Calculated properties

Q: What does HSE06+SOC give for the GaAs$_{1-x}$Sb$_x$ (x = 0.625)–Al$_{0.4375}$Ga$_{0.5625}$As$_{0.5}$Sb$_{0.5}$ heterointerface (substrate: InP(001))?
A: The conduction band offset E$_c$(second layer) − E$_c$(first layer) is 0.345 eV, the valence band offset E$_v$(first layer) − E$_v$(second layer) is 0.350 eV, the calculated E$_g$(first layer) is 0.648 eV and the calculated E$_g$(second layer) is 1.34 eV.

Q: What does r2SCAN+rVV10 give for the monoclinic Ta$_2$Se$_3$ (10$\bar{1}$)/zinc-blende BeTe (110) interface (remark: this method failed a lab check: work of separation)?
A: The interfacial work of separation is 0.279 J/m^2.

Task: estimate the r2SCAN+rVV10 with HSE06 band edges result for 1L-MoS$_2$/1L-HfNBr.
Answer: conduction band offset E$_c$(top layer) − E$_c$(bottom layer) -0.145 eV

Task: estimate the r2SCAN+rVV10 result for SnS2 on MoTe2 (remark: unreliable, as it has next to no gap).
Answer: E$_{bind}$ 14.6 meV Å⁻², d$_{int}$ 3.65 Å and interlayer dipole step 0.0528 eV

Q: What does r2SCAN+rVV10 with HSE06 band edges give for rhombohedral Al2O3(0001) on rhombohedral LiCoO2(0001)?
A: The valence band offset E$_v$(film) − E$_v$(substrate) is -0.256 eV and the conduction band offset E$_c$(film) − E$_c$(substrate) is 3.69 eV.

Q: What does r2SCAN+rVV10 with HSE06 band edges give for Pm-3m TaIr3(100) on P42/nmc ZrO2(001) (remark: this method failed a lab check: a barrier's change between two metals on one substrate)?
A: The n-type SBH is 1.57 eV and the p-type SBH is 4.13 eV.

Task: estimate the r2SCAN+rVV10 result for Fm-3m KF(100) on Cmc21 K2S3(110), fit 2.
Answer: interfacial work of separation 0.199 J/m^2, shortest interatomic distance across the interface 2.61 Å and dipole potential step across the interface -0.263 eV

Task: estimate the r2SCAN+rVV10 result for Fm-3m Pt(110) on Fm-3m Rb2PtCl6(110) (remark: this method failed a lab check: work of separation).
Answer: interfacial work of separation 0.671 J/m^2

Q: What does r2SCAN+rVV10 with HSE06 band edges give for cubic ZnS (110)/marcasite-type OsSb$_2$ (110)?
A: The valence band offset E$_v$(film) − E$_v$(substrate) is -1.17 eV and the conduction band offset E$_c$(film) − E$_c$(substrate) is 1.35 eV.

Task: estimate the r2SCAN+rVV10 result for F-43m InP(110) on P-4m2 AlInAs2(100) [zincblende (110)].
Answer: interfacial work of separation 1.82 J/m^2, shortest interatomic distance across the interface 2.37 Å and dipole potential step across the interface -0.0991 eV

Task: estimate the r2SCAN+rVV10 result for the fcc Au (110)/cubic Fe (110) interface.
Answer: interfacial work of separation 3.55 J/m^2, shortest interatomic distance across the interface 2.58 Å and work function difference (film minus the substrate) 0.0263 eV

Task: estimate the r2SCAN+rVV10 result for the cubic SrF$_2$ (111)/trigonal CaMg$_2$Sb$_2$ (0001) interface, coincidence cell 2.
Answer: interfacial work of separation 0.588 J/m^2, shortest interatomic distance across the interface 1.93 Å and dipole potential step across the interface -1.15 eV

Q: What does r2SCAN+rVV10 with HSE06 band edges give for cubic NaF (100)/tetragonal PbTiO$_3$ (100)?
A: The valence band offset E$_v$(film) − E$_v$(substrate) is -3.46 eV and the conduction band offset E$_c$(film) − E$_c$(substrate) is 2.52 eV.

Task: estimate the DFT-r2SCAN result for Y2Hf2Cu2O in I4/mmm.
Answer: D$_{calc}$ 8.49 g cm⁻³, formation energy ΔE$_{cp}$ relative to the most competing phases 58 meV per atom, cohesive energy per atom 5.51 eV per atom and density of states at the Fermi level 0.12 per eV per atom

Q: What does DFT-r2SCAN give for the (010) surface of TiRu6Si5 in Cmmm?
A: The E$_{vac}$ − E$_F$ is 4.92 eV.

Q: What does r2SCAN+rVV10 with HSE06 band edges give for hexagonal CdSe (10$\bar{1}$0)/α-Zn$_2$SiO$_4$ (21$\bar{3}$1)?
A: The valence band offset E$_v$(film) − E$_v$(substrate) is 1.43 eV and the conduction band offset E$_c$(film) − E$_c$(substrate) is -1.96 eV.